DFT results

DD-r2SCAN predicts that the Li_i defect in monoclinic hafnia in P21/c (net spin moment: 1 μB for charge 0, 0 μB for charge -1) (remark: one charge is never the lowest (negative U); such values missed their lab check) has a vertical absorption energy for exciting an electron from the defect at charge -1 to the conduction band of 1.52 eV.